Computed values

| Compound | Case | Functional | Remark | Result |
|---|---|---|---|---|
| gaseous SnBrI2 | name: bromodiiodotin | G0W0@ωB97X-D3(BJ)//ωB97X-D3(BJ) | not checked against measurements | E_B of occupied level 7 (numbered from the HOMO, degenerate levels grouped) 10.9 eV; E_B of occupied level 8 (numbered from the HOMO, degenerate levels grouped) 11.2 eV; E_B of occupied level 9 (numbered from the HOMO, degenerate levels grouped) 11.5 eV; E_B of occupied level 10 (numbered from the HOMO, degenerate levels grouped) 11.8 eV; E_B of occupied level 11 (numbered from the HOMO, degenerate levels grouped) 12.0 eV; E_B of occupied level 12 (numbered from the HOMO, degenerate levels grouped) 12.1 eV |
| gaseous YCp3 | name: tris(cyclopentadienyl)yttrium | G0W0@ωB97X-D3(BJ)//ωB97X-D3(BJ) | not checked against measurements | E_B of occupied level 7 (numbered from the HOMO, degenerate levels grouped) 13.4 eV; E_B of occupied level 8 (numbered from the HOMO, degenerate levels grouped) 13.5 eV; E_B of occupied level 9 (numbered from the HOMO, degenerate levels grouped) 17.0 eV; E_B of occupied level 10 (numbered from the HOMO, degenerate levels grouped) 17.4 eV; E_B of occupied level 11 (numbered from the HOMO, degenerate levels grouped) 17.7 eV; E_B of occupied level 12 (numbered from the HOMO, degenerate levels grouped) 17.9 eV |
| gaseous HfCl2Br | name: bromodichlorohafnium | G0W0@ωB97X-D3(BJ)//ωB97X-D3(BJ) | not checked against measurements | E_B of occupied level 7 (numbered from the HOMO, degenerate levels grouped) 13.3 eV; E_B of occupied level 8 (numbered from the HOMO, degenerate levels grouped) 14.0 eV; E_B of occupied level 9 (numbered from the HOMO, degenerate levels grouped) 23.9 eV; E_B of occupied level 10 (numbered from the HOMO, degenerate levels grouped) 24.9 eV |
| gaseous IrBr4 | name: iridium tetrabromide | G0W0@ωB97X-D3(BJ)//ωB97X-D3(BJ) | not checked against measurements; a ground state's spin is unsure | E_B of occupied level 7 (numbered from the HOMO, degenerate levels grouped) 12.3 eV; E_B of occupied level 8 (numbered from the HOMO, degenerate levels grouped) 12.8 eV; E_B of occupied level 9 (numbered from the HOMO, degenerate levels grouped) 12.9 eV; E_B of occupied level 10 (numbered from the HOMO, degenerate levels grouped) 13.2 eV; E_B of occupied level 11 (numbered from the HOMO, degenerate levels grouped) 13.6 eV; E_B of occupied level 12 (numbered from the HOMO, degenerate levels grouped) 13.7 eV |
| gaseous HfCp(NH2) | name: amido(cyclopentadienyl)hafnium | G0W0@ωB97X-D3(BJ)//ωB97X-D3(BJ) | not checked against measurements; spin-contaminated | E_B of occupied level 7 (numbered from the HOMO, degenerate levels grouped) 13.8 eV; E_B of occupied level 8 (numbered from the HOMO, degenerate levels grouped) 13.9 eV; E_B of occupied level 9 (numbered from the HOMO, degenerate levels grouped) 15.6 eV; E_B of occupied level 10 (numbered from the HOMO, degenerate levels grouped) 17.7 eV; E_B of occupied level 11 (numbered from the HOMO, degenerate levels grouped) 18.1 eV; E_B of occupied level 12 (numbered from the HOMO, degenerate levels grouped) 22.6 eV |
| gaseous Cr(CO)5(PF3) | name: pentacarbonyl(trifluorophosphine)chromium | G0W0@ωB97X-D3(BJ)//ωB97X-D3(BJ) | not checked against measurements | E_B of occupied level 7 (numbered from the HOMO, degenerate levels grouped) 16.0 eV; E_B of occupied level 8 (numbered from the HOMO, degenerate levels grouped) 16.0 eV; E_B of occupied level 9 (numbered from the HOMO, degenerate levels grouped) 16.4 eV; E_B of occupied level 10 (numbered from the HOMO, degenerate levels grouped) 17.0 eV; E_B of occupied level 11 (numbered from the HOMO, degenerate levels grouped) 17.6 eV; E_B of occupied level 12 (numbered from the HOMO, degenerate levels grouped) 18.7 eV |
| gaseous RuBr2(CO) | name: dibromo(carbonyl)ruthenium | G0W0@ωB97X-D3(BJ)//ωB97X-D3(BJ) | not checked against measurements | E_B of occupied level 7 (numbered from the HOMO, degenerate levels grouped) 11.2 eV; E_B of occupied level 8 (numbered from the HOMO, degenerate levels grouped) 11.2 eV; E_B of occupied level 9 (numbered from the HOMO, degenerate levels grouped) 11.7 eV; E_B of occupied level 10 (numbered from the HOMO, degenerate levels grouped) 12.2 eV; E_B of occupied level 11 (numbered from the HOMO, degenerate levels grouped) 12.8 eV; E_B of occupied level 12 (numbered from the HOMO, degenerate levels grouped) 13.0 eV |